DFT results

Si (silicon) (Fd3̄m, #227) ((001)[100] shear loading, all other σ_ij = 0) was studied in r2SCAN, where its volume change (at 21% shear strain) equals -1.5 %.

Within r2SCAN, LiNbO₃ (lithium niobate) (R3c, #161) (LiNbO₃-type crystal, 1D strain normal to (101̄0), transverse cell dimensions held constant) is found to have a volume change (at 1.2% tensile strain) of 1.2 %, a volume change (at 3% tensile strain) of 3.0 %, a volume change (at 6% tensile strain) of 6.0 %, a volume change (at 7.5% tensile strain) of 7.5 % and a volume change (at 8.2% tensile strain) of 8.2 %.

Rh (Fm-3m) (under a constant hydrostatic pressure of 8 GPa, in shear on (111) along [11-2], other stresses relaxed, stress and strain counted from the hydrostatic state) was studied in r2SCAN, where its volume change (at 17.5% shear strain) equals 1.2 %.

TaN (tantalum nitride) (P6̄m2, #187) (structure type WC, shear plane (0001), shear direction [11̄00], constant 4 GPa confining pressure, otherwise relaxed, stress and strain zeroed after hydrostatic loading) was studied in r2SCAN, where its volume change (at 17.5% shear strain) equals 2.4 %, its volume change (at 19.2% shear strain) equals 2.9 % and its volume change (at 21% shear strain) equals 3.4 %.

GaAs (F-43m) (in tension along [221], other stresses relaxed) was studied in r2SCAN, where its volume change (at 1% tensile strain) equals 0.6 %, its volume change (at 2.5% tensile strain) equals 1.5 %, its volume change (at 5% tensile strain) equals 3.1 %, its volume change (at 7.5% tensile strain) equals 4.6 %, its volume change (at 10% tensile strain) equals 6.2 % and its volume change (at 12.5% tensile strain) equals 7.8 %.

Al₂O₃ (alumina) (R3̄c, #167) (corundum prototype, shear system (011̄2)[01̄11], all other strains free to relax) was studied in r2SCAN, where its volume change (at 18.4% shear strain) equals 2.5 %, its volume change (at 18.8% shear strain) equals 3.0 %, its volume change (at 19.2% shear strain) equals 7.2 % and its volume change (at 21% shear strain) equals 9.5 %.

Within r2SCAN, RuAl (ruthenium aluminide) (Pm3̄m, #221) (compressed along the [111] axis, cell otherwise free to relax) is found to have a volume change (at 0.8% compressive strain) of -0.4 %, a volume change (at 2% compressive strain) of -1.0 %, a volume change (at 4% compressive strain) of -2.1 %, a volume change (at 6% compressive strain) of -3.2 %, a volume change (at 8% compressive strain) of -4.3 % and a volume change (at 10% compressive strain) of -5.5 %.

AlN (aluminum nitride) (P6₃mc, #186) (wurtzite-type, sheared along [1̄1̄23] on (112̄2) with the remaining stresses relaxed to zero) was studied in r2SCAN, where its volume change (at 21% shear strain) equals -0.9 %, its volume change (at 24.5% shear strain) equals -1.7 %, its volume change (at 26.2% shear strain) equals -2.1 % and its volume change (at 28% shear strain) equals -2.7 %.

Within r2SCAN, Mo (Im-3m) (in shear on (112) along [11-1], other stresses relaxed) (remark: past the first instability in r2SCAN) is found to have a volume change (at 28% shear strain) of 2.9 %, a volume change (at 31.5% shear strain) of 3.4 %, a volume change (at 35% shear strain) of 3.9 %, a volume change (at 38.5% shear strain) of 4.5 % and a volume change (at 42% shear strain) of 5.0 %.

ZnO (P63mc) (wurtzite structure, in tension along [2-1-10], other stresses relaxed) was studied in r2SCAN, where its volume change (at 15% tensile strain) equals -0.1 %, its volume change (at 17.5% tensile strain) equals -1.4 %, its volume change (at 18.8% tensile strain) equals -2.5 % and its volume change (at 20% tensile strain) equals -4.1 %.

Ir (iridium) (Fm3̄m, #225) ((111)[112̄] shear with a fixed superimposed hydrostatic pressure of 8 GPa, other stresses relaxed to their hydrostatic values, stress and strain in excess of the hydrostatic preload) was studied in r2SCAN (remark: past the first instability in r2SCAN), where its volume change (at 12.2% shear strain) equals 0.7 %, its volume change (at 14% shear strain) equals 0.9 %, its volume change (at 15.2% shear strain) equals 1.1 %, its volume change (at 17.5% shear strain) equals 1.4 % and its volume change (at 21% shear strain) equals 1.9 %.

Within r2SCAN, AlAs (aluminum arsenide) (F4̄3m, #216) ([100] tensile deformation with full transverse and shear relaxation) is found to have a volume change (at 30% tensile strain) of 17.6 %, a volume change (at 32.5% tensile strain) of 19.1 %, a volume change (at 35% tensile strain) of 19.8 % and a volume change (at 37.5% tensile strain) of 19.8 %.

Within r2SCAN, CdTe (cadmium telluride) (F4̄3m, #216) ([111] tensile deformation with full transverse and shear relaxation) is found to have a volume change (at 15% tensile strain) of 8.6 %, a volume change (at 15.7% tensile strain) of 9.2 %, a volume change (at 16.2% tensile strain) of 9.8 %, a volume change (at 16.9% tensile strain) of 10.6 % and a volume change (at 17.5% tensile strain) of 11.4 %.

C (carbon) (Fd3̄m, #227) ([111] tensile deformation with full transverse and shear relaxation) was studied in r2SCAN, where its volume change (at 13.8% tensile strain) equals 12.6 % and its volume change (at 15% tensile strain) equals 13.4 %.

Ru (ruthenium) (P6₃/mmc, #194) ((0001)[11̄00] shear with a fixed superimposed hydrostatic pressure of 8 GPa, other stresses relaxed to their hydrostatic values, stress and strain in excess of the hydrostatic preload) was studied in r2SCAN, where its volume change (at 1.4% shear strain) equals 0.0 %, its volume change (at 3.5% shear strain) equals 0.1 %, its volume change (at 7% shear strain) equals 0.3 %, its volume change (at 10.5% shear strain) equals 0.6 %, its volume change (at 12.2% shear strain) equals 0.8 % and its volume change (at 14% shear strain) equals 1.0 %.

Within r2SCAN, W (Im-3m) (in compression along [111], other stresses relaxed) (remark: past the first instability in r2SCAN) is found to have a volume change (at 18% compressive strain) of -8.6 %, a volume change (at 20% compressive strain) of -9.2 %, a volume change (at 22% compressive strain) of -9.4 %, a volume change (at 24% compressive strain) of -10.1 %, a volume change (at 26% compressive strain) of -11.0 % and a volume change (at 28% compressive strain) of -11.5 %.

Within r2SCAN, TiN (titanium nitride) (Fm3̄m, #225) (uniaxial strain ε_zz, z ⊥ (110), ε_xx = ε_yy = ε_xy = 0) (remark: run without spin, though a magnetic state lies lower at the highest stress; past the first instability in r2SCAN) is found to have a volume change (at 27% tensile strain) of 27.0 %, a volume change (at 30% tensile strain) of 30.0 %, a volume change (at 33% tensile strain) of 33.0 %, a volume change (at 36% tensile strain) of 36.0 % and a volume change (at 39% tensile strain) of 39.0 %.

Ta (Im-3m) (in tension along [100], other stresses relaxed) was studied in r2SCAN, where its volume change (at 15% tensile strain) equals 3.9 %, its volume change (at 16.4% tensile strain) equals 4.2 %, its volume change (at 17.5% tensile strain) equals 4.4 %, its volume change (at 18.1% tensile strain) equals 4.4 %, its volume change (at 18.8% tensile strain) equals 4.4 % and its volume change (at 20% tensile strain) equals 4.5 %.

Within r2SCAN, Ge (germanium) (Fd3̄m, #227) (uniaxial tension along [100] superimposed on a constant hydrostatic tensile stress of 2 GPa, other stress components relaxed, stress and strain relative to the hydrostatic state) is found to have a volume change (at 15% tensile strain) of 10.3 %, a volume change (at 17.5% tensile strain) of 12.1 %, a volume change (at 20% tensile strain) of 14.0 %, a volume change (at 22.5% tensile strain) of 15.8 %, a volume change (at 25% tensile strain) of 17.8 % and a volume change (at 27.5% tensile strain) of 19.1 %.

Within r2SCAN, MoSi2 (I4/mmm) (C11b structure, in compression along [001], other stresses relaxed) (remark: past the first instability in r2SCAN) is found to have a volume change (at 30% compressive strain) of -13.3 %.

Within r2SCAN, CoSi₂ (cobalt disilicide) (Fm3̄m, #225) (cubic fluorite, compressed along [110] with the remaining strain components free to relax) (remark: past the first instability in r2SCAN) is found to have a volume change (at 6% compressive strain) of -1.3 %, a volume change (at 8% compressive strain) of -1.6 %, a volume change (at 10% compressive strain) of -2.0 %, a volume change (at 12% compressive strain) of -2.6 %, a volume change (at 12.5% compressive strain) of -2.6 % and a volume change (at 13% compressive strain) of -2.7 %.

Within r2SCAN, NiSi (nickel monosilicide) (Pnma, #62) (isostructural with MnP, axes chosen so that b < a < c, pulled parallel to [001], only the axial stress nonzero) is found to have a volume change (at 14% tensile strain) of 3.6 %, a volume change (at 15% tensile strain) of 3.9 %, a volume change (at 15.3% tensile strain) of 4.0 %, a volume change (at 15.6% tensile strain) of 4.0 %, a volume change (at 16.2% tensile strain) of 4.2 % and a volume change (at 17.5% tensile strain) of 4.0 %.

Si₃N₄ (silicon nitride) (P6₃/m, #176) (β-Si₃N₄ type, pure shear stress on the (011̄0) plane in the [21̄1̄0] direction) was studied in r2SCAN, where its volume change (at 1.4% shear strain) equals 0.0 %, its volume change (at 3.5% shear strain) equals 0.0 %, its volume change (at 7% shear strain) equals -0.2 %, its volume change (at 10.5% shear strain) equals -0.4 %, its volume change (at 14% shear strain) equals -0.8 % and its volume change (at 17.5% shear strain) equals -1.3 %.

Al (Fm-3m) (in uniaxial strain normal to (110), lateral lattice held) was studied in r2SCAN (remark: past the first instability in r2SCAN), where its volume change (at 18% tensile strain) equals 18.0 %, its volume change (at 21% tensile strain) equals 21.0 %, its volume change (at 24% tensile strain) equals 24.0 %, its volume change (at 27% tensile strain) equals 27.0 %, its volume change (at 30% tensile strain) equals 30.0 % and its volume change (at 33% tensile strain) equals 33.0 %.

SiO₂ (silica) (P3₁21, #152) (alpha-quartz lattice, isotropic in-plane tensile strain on (101̄0), stress-free in the perpendicular direction) was studied in r2SCAN, where its volume change (at 0.8% biaxial strain) equals 1.4 %, its volume change (at 2% biaxial strain) equals 3.6 %, its volume change (at 4% biaxial strain) equals 7.8 %, its volume change (at 4.5% biaxial strain) equals 9.0 %, its volume change (at 5% biaxial strain) equals 10.2 % and its volume change (at 6% biaxial strain) equals 11.7 %.

HfO2 (P21/c) (baddeleyite structure, axes a < b < c, β = 100°, in shear on (011) along [-100], other stresses relaxed) was studied in r2SCAN, where its volume change (at 1.4% shear strain) equals 0.2 %, its volume change (at 3.5% shear strain) equals 0.4 %, its volume change (at 7% shear strain) equals 0.7 %, its volume change (at 10.5% shear strain) equals 0.9 %, its volume change (at 14% shear strain) equals 1.2 % and its volume change (at 15.8% shear strain) equals 1.3 %.

Within r2SCAN, ordered Ga-for-In substitution (1 per 4 In sites) in InP (indium phosphide) (F4̄3m, #216) (neutral In₃GaP₄ supercell, space group P4̄3m, (111)[112̄] shear, all other stress components relaxed) is found to have a volume change (at 1.4% shear strain) of 0.0 %, a volume change (at 3.5% shear strain) of -0.1 %, a volume change (at 7% shear strain) of -0.2 %, a volume change (at 10.5% shear strain) of -0.3 %, a volume change (at 14% shear strain) of -0.6 % and a volume change (at 17.5% shear strain) of -0.9 %.

Cu (copper) (Fm3̄m, #225) (compressed along the [111] axis, cell otherwise free to relax) was studied in r2SCAN (remark: past the first instability in r2SCAN), where its volume change (at 14% compressive strain) equals -1.5 %, its volume change (at 16% compressive strain) equals -0.3 %, its volume change (at 18% compressive strain) equals 1.0 % and its volume change (at 20% compressive strain) equals 2.8 %.

Within r2SCAN, ZrN (Fm-3m) (in tension along [100], other stresses relaxed) (remark: past the first instability in r2SCAN) is found to have a volume change (at 10% tensile strain) of 6.9 %, a volume change (at 12.5% tensile strain) of 8.6 % and a volume change (at 15% tensile strain) of 10.2 %.

Au (gold) (Fm3̄m, #225) ([110] tensile deformation with full transverse and shear relaxation) was studied in r2SCAN, where its volume change (at 7.5% tensile strain) equals 0.6 %.

Within r2SCAN, Ti (P63/mmc) (in tension along [0001], other stresses relaxed) (remark: in r2SCAN the structure is unstable, or nearly so, even before it's strained) is found to have a volume change (at 45% tensile strain) of 22.7 %, a volume change (at 47.5% tensile strain) of 24.4 % and a volume change (at 50% tensile strain) of 26.5 %.